Simulation summary

When tetragonal Sc5GeTe4 (space group I4/m) (shear strain of +4.5% between the [100] and [001] directions) is calculated with r2SCAN, the average nearest-neighbor distance is 2.779 angstrom, the shortest Sc–X distance (X in the first shell) is 2.645 angstrom and the first-shell Sc bond distance (max.) is 3.132 angstrom.
We ran PBEsol on trigonal GaAlAs2 (space group P3m1) (lattice fixed to that of GaAlP2) (remark: doubtful) and found that its average electron effective mass is 0.27 m0.
We ran PBEsol on cubic Zn4Se3S (space group P-43m) and found that its incompressibility is 68 GPa.
We ran rev-vdW-DF2 on GeI2 (space group P63mc) and found that its average electron effective mass is 0.28 m0.
We ran MS-PBEl on cubic Ba2IrO6 (space group Fm-3m) and found that its DOS within ~0.2 eV of EF is 0.697 states/eV per atom.
When GeC (space group P3m1) (at 2 GPa) is calculated with HISS, the computed band-gap energy is 3.21 eV.
When monoclinic HfTiTe4 (space group P2/m) is calculated with OFR2, the DOS within ~0.4 eV of EF is 0.414 states/eV per atom.
We ran r2SCAN on tetragonal Cu2ScIn5P4S4 (space group I-42m) and found that its harmonic average of the effective mass of holes over crystal directions is 1.151 m0.
When tetragonal Co8Pt (space group I4/mmm) (uniaxial ε_[110] = +1%, ε⊥ = 0) is calculated with PBEsol, the average nearest-neighbor distance is 2.423 angstrom, the shortest Pt–X distance (X in the first shell) is 2.547 angstrom and the first-shell Pt bond distance (max.) is 2.558 angstrom.
When tetragonal Ti4TaAl5 (space group P4/mmm) is calculated with LDA, the formation energy is -0.39 eV per atom.
When rhombohedral In4BN2As3 (space group R3m) is calculated with PET-OMAD-S (machine-learned potential), the frequency of the lowest Γ-point optical mode (negative values denote imaginary frequencies) is 24.71 cm⁻¹.
When tetragonal Li4NI (space group P4/nmm) is calculated with LDA (remark: doubtful: the gap is so narrow that the bands may be inverted), the average electron effective mass is 0.31 m0.
We ran PBEsol on monoclinic InAl4BAs6 (space group Cm) (lattice fixed to that of InAl4BP6) and found that its computed min. direct gap is 0.183 eV.
When orthorhombic Y4SiPTeSe (space group Imma) (ordered C2/m structure with 100% unlike-atom pairs) is calculated with HSE06 (remark: doubtful: it includes the strain energy of another functional's geometry), the energy relative to the P2/m ordering is 75.34 meV atom⁻¹.
When α-bismuth ferrite (shear strain of +2.25% between the [1-100] and [0001] directions) is calculated with r2SCAN, the maximum site-projected spin moment is 3.955 μ_B, the strain energy is 0.715 meV atom⁻¹ and the stress in shear is 0.791 GPa. Measurements on unstrained BiFeO3 (perovskite, R3c) find an ordered moment of 3.7 μB (for Fe, neutron diffraction).
We ran HSE06 on rhombohedral SnHg2ZnTe4 (space group R3m) and found that its computed min. direct gap is 1.075 eV.
When Mg2AgGaTe3Se (space group Cm) (Cm order with 50% unlike pairs) is calculated with HSE06, the ρ_calc is 4.669 g cm⁻³, the average nearest-neighbor distance is 2.590 angstrom, the a-axis length is 12.57 angstrom, the unit-cell edge length b is 8.880 angstrom, the c is 8.769 angstrom and the lattice angle β of the conventional cell is 90.48 degrees.
When alpha-Zn3P2 (space group P42/nmc) (at 20 GPa) is calculated with r2SCAN, the change in cell volume is -16.46 %.
We ran r2SCAN on tetragonal Pb3Sn2Se5 (space group I4/mmm) (biaxial ε∥ = +1%, (001) plane) and found that its strain energy is 2.305 meV atom⁻¹ and its average in-plane stress (σxx + σyy)/2 (tensile > 0) is 1.308 GPa.
We ran PBEsol on RhNiSi3Ge (space group P2/m) (remark: doubtful: the average over energy may be far from the value at the Fermi level itself, and can even change the other way) and found that its DOS within ~0.4 eV of EF is 0.268 states/eV per atom.
We ran rev-vdW-DF2 on MgCd2SnO4 (space group Imm2) and found that its formation energy is -1.38 eV per atom.
When tetragonal Zr4NbC4 (space group I4/m) is calculated with HSE06, the elastic constant C33 is 349.6 GPa, the elastic constant C44 is 108.3 GPa, the Poisson's ratio νH in the Hill approximation is 0.244, the polycrystalline longitudinal sound velocity is 7.458 km/s, the transverse wave speed cT in a polycrystalline solid is 4.340 km/s and the Debye temperature from elastic wave velocities is 596.1 K.
When tetragonal LaTeSe2O (space group P4/nmm) ((001) biaxial strain, ε∥ = +2.25%, ε⊥ = 0) is calculated with r2SCAN+rVV10, the computed band-gap energy is 0.00 eV.
When tetragonal germanium diselenide (space group I-42d) is calculated with r2SCAN, the average electron effective mass is 0.66 m0.